Computed values

Compound	Symmetry	Theory	Remark	Result	experiment
Mg2Sn2As3P	C2, #5	r2SCAN+rVV10	-	formation energy -0.40 eV per atom	-
BaSrO2(10-14) surface	R-3m, #166	r2SCAN	-	semilocal electron affinity 0.59 eV; semilocal ionisation energy 3.61 eV	-
melilite-type Sr2CoGe2O7	-	r2SCAN+U	-	formation energy -2.39 eV per atom	-
TbIrIn	P-62m, #189	r2SCAN+rVV10	-	elongation of the equilibrium shape 1; flatness of the equilibrium shape 1.05; share of the equilibrium shape on its main form of face 48 %; mean surface energy of the equilibrium shape 1.52 J/m²; formation energy of a 5 nm particle -0.572 eV per atom; sphericity of the equilibrium shape 0.96	-
BiAsSe3	Pnma, #62	r2SCAN+D4	-	net magnetic moment 0.00 μB per atom	-
PrPdSb	P63/mmc, #194	r2SCAN	-	bulk modulus 88 GPa	-
Ca12HfTi11(BO3)24	P-1, #2	HSE06	-	calculated band gap 4.91 eV	-
Ca15PbGe16O48	Cm	r2SCANh	-	formation energy -2.41 eV per atom	-
ScMg2Au3	P-3m1, #164	r2SCAN	-	net magnetic moment 0.00 μB per atom	-
TiBe4(112) surface	I4/mmm, #139	r2SCAN	-	surface energy 2.32 J/m²	-
La9As5O5(001) surface	P4/n, #85	r2SCAN	on (001), N next to La, H to As and La	barrier to splitting adsorbed NH3 in r2SCAN 0.89 eV; barrier to splitting gaseous NH3 in r2SCAN 0.18 eV; transition-state energy for splitting NH3 in r2SCAN 0.182 eV	-
zincblende HgSe	F-43m, #216	HSE06	-	calculated band gap 0.00 eV	band gap 0.0 eV (zero-gap material)
ZrTi3N4	R-3m, #166	r2SCAN	-	shear modulus 182 GPa; Young's modulus 450 GPa	-
ZnInAlS4	I-4, #82	r2SCAN+rVV10	-	formation energy -1.01 eV per atom	-
Sc2TiN3	Immm, #71	r2SCAN	-	net magnetic moment 0.00 μB per atom	-
Cd3O2S	Cmc21, #36	HSE06	-	volume 18.8 Å³ per atom	-